compound  system  method  remark  result
Si(001)-(2×1) with spectator H adatoms and a single Ga atom buried directly below the reaction site  reaction Ge2H6(g) → GeH3* + GeH3* (dissociative adsorption) at the two atoms of one dimer (bare Si and bare Si), 2.36 nm² cell  r2SCAN+rVV10  this method missed its lab check on barriers; other bonds change too; the product isn't quite the equation's  reverse barrier 0.85 eV
As dangling bond backed by one As atom, one Ga atom and one In atom near the Al2O3 interface with the As-terminated (001) face of In0.5Ga0.5As  1.3 Å into the In0.5Ga0.5As from interface 1, the upper As-terminated (001) face of In0.5Ga0.5As against Al2O3, total charge 0, reaction: As• + H2O → As-OH + H  r2SCAN+rVV10  one path at one site in one model; the released atom ends up bonded, not free; an end point may not be fully relaxed; more than one step, with one saddle converged; not checked against measurements  reverse barrier 0.33 eV
amorphous SiO2 with 4.1 × 10¹⁴ F atoms/cm²  etch step (*O)SiF3 + HF(g) + NH3(g) → *OH + NH3(g) + SiF4(g) (HF breaking the last Si-O back bond, with NH3 as the proton's relay; once the site has reacted with 1 HF), at the Si that starts bonded to F at 1.56, F at 1.57, F at 1.57 and O at 1.61 Å, whose 1.61 Å bond breaks, 1.45 nm² cell  rev-vdW-DF2//r2SCAN+rVV10  r2SCAN+rVV10 missed its lab check on barriers; a barrierless path may exist; a higher saddle may lie on the way; one patch of a glass that a learned potential made; one site of one small amorphous model; the saddle covers only a later part of the step; the saddle covers only part of the step; the surface is metastable, as it has a lower form  reverse barrier (from the adsorbed products) 0.12 eV
missing O atom near the interface of amorphous HfO2 with amorphous In2O3  0.3 Å into the amorphous In2O3 from interface 2, total charge +1, reaction: H in the O vacancy → the vacancy + H on a nearby anion  DFT-HSE06  one path at one site in one model; the products have a lower arrangement; not checked against measurements  reverse barrier 0.79 eV; reaction energy (final less initial state) 0.63 eV
missing O atom near the interface of amorphous Al2O3 with amorphous InGaZn4O7  2.2 Å into the amorphous InGaZn4O7 from interface 1, total charge +2, reaction: H in the O vacancy + H on a nearby anion → the vacancy + H2  HISS  one path at one site in one model; not checked against measurements  reverse barrier 0.41 eV
F/Si(100)-(2×1) with F-Si-Si-F dimers  etch step (*Si)SiF3 + H2O(g) → *SiH + SiF3(OH)(g) (H2O breaking the last Si-Si back bond; once the site has reacted with 2 F2), 1.18 nm² cell  rev-vdW-DF2//r2SCAN+rVV10  r2SCAN+rVV10 missed its lab check on barriers; a higher saddle may lie on the way; may include the relief of strain in an etched pit; the saddle covers only a later part of the step; the saddle covers only part of the step  reverse barrier (from the adsorbed products) 1.83 eV
near-interfacial V_O in Si0.75Ge0.25(001)/SiO2/HfO2 (Si0.75Ge0.25 pseudomorphic to Si)  0.7 Å into the amorphous SiO2 from interface 1, the upper (001) face of Si0.75Ge0.25 against SiO2, total charge +1, reaction: among the atoms of Si-H-Si, a step that breaks Si-H and forms Si-Si and O-H  HISS  one path at one site in one model; a more direct path may be much lower; the products have a lower arrangement; not checked against measurements  reverse barrier 1.52 eV
otherwise clean Si(001)-2×1, with its top layer of Ge  reaction BH* → B* + H* (decomposition of an adsorbed fragment; the group's H moves to a surface Ge atom that is three or more bonds from its site) bridging neighbouring atoms of two dimers in one row (Ge and Ge), 2.36 nm² cell  RPBE//r2SCAN+rVV10  r2SCAN+rVV10 missed its lab check on barriers; a lower path may exist; a spin crossing wasn't calculated; a state with two lone dangling bonds may have a lower, spin-polarized form; its electronic state is in doubt; the reference surface relaxed to a lower form; the surface rearranged as it relaxed  reverse barrier 0.97 eV